DFT results

At the DFT (r2SCAN) level, Ta replacing Al in monoclinic NbAlO4 [C2/m] (site fraction 1/6) shows an a of 12.25 angstrom, a lattice constant b of 3.794 angstrom, a lattice constant c of 6.573 angstrom, a mean dopant–neighbour distance over the 6 closest atoms of 1.994 angstrom and a lattice volume change on a per-atom basis of 3.108 %.